r2SCAN+rVV10 gives a top Zr atom (originally bonded to already come out onto the surface, 6.4 Å from its site, and has 6 F) carrying 4 CH3 (the surface has 4 F fewer) on fluorinated monoclinic ZrO2(-111), with 18.0 F per nm² (in a rebuilt form of the surface, 1.33 nm² cell) (remark: the surface has many rebuilt forms, and lower ones may exist; the surface is metastable, as it has a lower form) a Bader charge of the Zr atom of 2.33 e, a total Bader charge of the ligands of -1.99 e, an outward displacement of the Zr atom of -0.14 Å, a length of the Zr atom's shortest bond to the surface of 2.25 Å and a number of the Zr atom's remaining bonds to the surface of 2.

r2SCAN+rVV10//rev-vdW-DF2 predicts that Co/Si-terminated CoSi(100) with adsorbed NH (remark: the same calculation in rev-vdW-DF2 missed its lab check; the slab's lower magnetic state isn't used) has a formation energy (against NH3(g) and H2(g)) of -0.10 eV.

LAK ΔSCF on r2SCAN geometries gives an O atom (neighbours Ga at 1.82 Å (which has 4 O), Zn at 1.93 Å (4 O), Zn at 1.93 Å (4 O); 3.33 Å from the defect) at an O vacancy holding one H (charge +1; as H on metal; the missing O was bonded to 1 Ga and 3 Zn; nearest metals Ga at 1.8 Å, Zn at 1.9 Å, Zn at 2.4 Å, Zn at 3.0 Å and Zn at 3.2 Å) in amorphous Ga-Zn oxide (Ga:Zn = 1:2) (remark: not checked against measurements; a learned potential made the glass; without the cell's charged background, about 0.2 eV higher per unit of positive charge) a core-level O 1s binding-energy shift (relative to its element's mean in the defect-free film) of -0.14 eV.

r2SCAN+rVV10 predicts that a free-standing ZrO2 slab (parent phase: polar orthorhombic Pca21, orientation: (011), cation layers: 8) (polar axis [001], replacements of 3 O by 2 N, 1 per side per 38 Å² cell) (remark: not checked against measurements; it may have no barrier to the lower form; only metastable) has an effective coordination number in cation layer 1 (counted from the polarization's positive face) of 4.8, an effective coordination number in cation layer 2 (counted from the polarization's positive face) of 6.5, an effective coordination number in cation layer 3 (counted from the polarization's positive face) of 6.4, an effective coordination number in cation layer 4 (counted from the polarization's positive face) of 6.4, an effective coordination number in cation layer 5 (counted from the polarization's positive face) of 6.4 and an effective coordination number in cation layer 6 (counted from the polarization's positive face) of 6.4.

DFT-PBEsol gives the band of the umbrella of GeH3 bonded to Si (one mode per cell) at the reacting site after the step GeH4(g) → GeH3* + H* (at an adatom and the nearest rest atom (bare Si and bare Si)) on clean Si(111)-2×2 with adatoms (1.5 nm² cell) (remark: not checked against measurements; the product may have lower forms; rough, from few k-points) an infrared intensity (per cell, summed over both in-plane directions) of 0.1 km/mol.

DD-r2SCAN gives N(Ga) in wurtzite GaN (energetically preferred configuration in each charge state) (remark: not checked against measurements) a lowest principal value of the elastic dipole (positive if it expands the crystal) (charge 0) of -15.5 eV, a middle principal value of the elastic dipole (positive if it expands the crystal) (charge 0) of -15.5 eV and a highest principal value of the elastic dipole (positive if it expands the crystal) (charge 0) of 7.4 eV.

LAK on r2SCAN geometries predicts that an O atom (bonded to 3 Ga; 2.82 Å from the defect) at interstitial H (charge +1; as a hydroxyl; nearest metals Ga at 2.4 Å, Ga at 2.5 Å, Ga at 2.5 Å, Ga at 2.7 Å and Ga at 2.8 Å) in amorphous Ga2O3 (remark: such values missed their lab check; a learned potential made the glass) has a quadrupole coupling C_Q of ¹⁷O of 6.35 MHz.

DFT-HSE06 gives the (P(Si) + O(i)) complex in 4H-SiC (4H polytype, charge 0, spin 1/2, on the hexagonal site of Si, about Cs symmetry, nucleus: C with 1 P at 1.83 Å and 3 Si at 1.84 to 1.90 Å, 1.83 Å from the atom with the most spin) (remark: this charge is never the stable one) a principal ¹³C hyperfine value (smallest in size) of 59.9 MHz, a principal ¹³C hyperfine value (middle in size) of 59.9 MHz, a principal ¹³C hyperfine value (largest in size) of 77.7 MHz and a core-polarization part of the isotropic ¹³C hyperfine coupling of -4.62 MHz.